Within r2SCAN+rVV10, the polar Pca2₁ phase of ZrO2 with 6.25 cat.% Ce ((001) film at +2% biaxial strain, one quasi-random Zr30Ce2O64 cell) is found to have a density of 5.933 g/cm³ and an effective polar phonon frequency of 277 cm-1.